At the vdW-DF3-opt2 level, Ba8Zr3TiSe2S14 (Cmmm) shows a density of 4.44 g cm⁻³ and an E_hull (compound itself excluded from the hull) of 6 meV/atom. According to HSE, monoclinic RbSb (P21/c) has a calculated bandgap energy of 1.20 eV. Experiment gives RbSb (P212121) a band gap of 0.88 eV. According to r2SCAN+rVV10, monoclinic K2SrB3CN2 (C2) has a formation energy per atom of -0.69 eV per atom. According to GGA-PBEsol, tetragonal HfAl2Ge (I4/mmm) has a magnetic moment per atom of 0.00 μB per atom. At the r2SCAN+rVV10 level, orthorhombic KW3Te3 (Pnma) shows a density of 8.25 g cm⁻³, an E_hull (compound itself excluded from the hull) of 29 meV/atom, a cohesive energy of 5.15 eV per atom and a N(EF) of 0.13 per eV per atom. At the derived from a search for surface states (r2SCAN+rVV10) level, monoclinic Ag2BeSiSe2S2 (C2) (remark: a learned potential puts a cut that couldn't be used 0.13 J/m² lower) shows a fraction of the bulk semilocal band gap retained at the surface of 93 %. At the r²SCAN level, rhombohedral UB2C (R-3m) shows a magnetic moment per atom of 0.00 μB per atom. According to r2SCAN, against HSE06's band edges, a H interstitial defect (H_i) in triclinic HgBe7Te8 (P1) has a defect donor level below the conduction band edge of 1.76 eV, an ionization energy of the deepest defect level, measured from the nearer band edge of 0.68 eV, an EA − EV of 0.68 eV and a formation energy of H_i⁺ at the VBM of 1.40 eV.